Calculated properties

* triclinic ordered Zr0.5Ti0.5Te3 (P-1): r2SCAN+D3(BJ) mean atomic volume 28.3 Å^3/atom
* Sr2Ni4Ga3Sn (C222), Fe substituting for Ni (site 2 of 3), 1 in 12: DFT-r2SCAN length of lattice vector a 6.094 Å, length of lattice vector b 6.140 Å, cell parameter along the c axis 9.867 Å, average distance from the dopant site to its 4 nearest neighbors 2.462 Å, change in average atomic volume 0.667 %
* monoclinic Sr2H3B5O11 (C2), neutral V_O center (site 6 of 6), 42-atom cell, from the pure elements: DFT-PBEsol formation energy E_f 6.27 eV
* rhombohedral SrIrCuZn (R3m), (11-20) facet, 8.6 Å film: optB88-vdW electron work function 3.80 eV
* AlIn2Sb3 (Imm2): DFT-PBEsol average bond length from Al to its 8 closest atoms 3.105 Å
* tetragonal InGa2Sn (P4/nmm), (101) facet, 8.2 Å film: DFT-HSE06 calculated band gap 0.00 eV
* cubic VRh7 (Fm-3m): r2SCAN+SOC electronic density of states near the Fermi level (within about 0.4 eV) 1.053 states/eV per atom
* FrRuF6 (R-3m), (11-20) surface, 4.1 Å film: r2SCAN+SOC calculated band gap 2.09 eV
* triclinic W2Mo13 (P-1), neutral V_Mo center (site 5 of 7), 30-atom cell, Mo-rich: DFT-PBEsol formation energy E_f 3.21 eV
* orthorhombic Co4Pd3 (Immm): MEAM (force field) (remark: doubtful: it relaxed to a cell whose proportions differ from the given one's by over 8%; without LO-TO splitting) highest Γ-point phonon frequency 312 1/cm
* trigonal HfZrTiS6 (P3m1), P_S center (site 1 of 6), 1 in 24: mTASK (remark: doubtful: the moment doesn't fit the electron count, so bands are partly filled on this k-mesh) total spin moment per cell 0.556 μB, largest local spin magnetic moment μ_spin 0.124 μB
* cubic CaInF6 (Fm-3m), (001) facet, 8.6 Å film: DFT-PBEsol electronic density of states near the Fermi level (within about 0.2 eV) 2.239 states/eV per atom
* monoclinic CoPtCu3 (Cm): DFT-HSE06 calculated band gap 0.00 eV
* tetragonal SrNi2Si2 (I4/mmm), neutral V_Sr center, 25-atom cell, from the pure elements: DFT-HSE06 (remark: doubtful: it includes the strain energy of another functional's geometry) formation energy E_f 3.54 eV
* Li5CuO4, (100)-oriented film, about 10 Å thick (on the ordered crystal's own axes): DFT-PBEsol EA 3.20 eV
* monoclinic V8Mo4Cr (C2/m), (001) facet, 9.1 Å film: r2SCAN+rVV10 surface energy per unit area 3.50 J/m^2